Simulation summary

DFT (PBE) predicts that pyrochlore Bi2Sn2O7 [Fd-3m] (-2% uniaxial strain along [001]) has a hole effective mass (harmonic mean over directions) of 2.958 m₀, a total energy per atom referenced to zero strain of 3.654 meV/atom and an axial stress under uniaxial loading (tensile positive) of -3.922 GPa.